DFT results

With DFT-PBEsol, we obtain for the (111) surface of Al2Ti (space group Fm-3m) (7.1 Å film) (remark: doubtful: the cells may differ in a second way, such as a distortion that only some of them made, so their differences needn't come from the stated change) an electron work function of 3.5 eV.